{"formula": "Pd3AuBi2Sb6", "sg": "R-3", "case": "Pb substituting for Bi, 1 in 8", "xc": "r²SCAN", "cell length a [Å]": 9.484, "unit cell dimension c [Å]": 11.25, "average of the 4 shortest interatomic distances from the doping site [Å]": 2.843, "ΔV/V (per-atom volumes) [%]": -0.062}
{"formula": "Ti2TaB6", "sg": "No. 162", "xc": "r²SCAN", "cell length a [Å]": 5.281, "unit cell dimension c [Å]": 3.247}